Simulation summary

Task: estimate the LAK on r2SCAN geometries result for an O atom (bonded to 2 In and 1 Ga; 2.90 Å from the defect) at interstitial H (charge -1; as H on metal; nearest metals In at 1.8 Å, In at 2.0 Å, Ga at 3.0 Å, Ga at 3.0 Å and In at 3.1 Å) in amorphous InGaZnO4 (remark: such values missed their lab check; a learned potential made the glass; usually not the lowest form at this charge; includes a lasting rearrangement of the glass).
Answer: oxygen-17 quadrupolar coupling C_Q 4.60 MHz

Q: What does HSE06 on r2SCAN geometries give for an O atom (bonded to 2 In, 1 Ga and 1 Zn; 2.59 Å from the defect) at interstitial H (charge -1; as H on metal; nearest metals In at 1.9 Å, In at 2.0 Å, Ga at 2.8 Å, Ga at 3.0 Å and In at 3.1 Å) in amorphous In-Ga-Zn-O (In:Ga:Zn = 10:1:1) (remark: such values missed their lab check; a learned potential made the glass; usually not the lowest form at this charge)?
A: The oxygen-17 quadrupolar coupling C_Q is 3.56 MHz.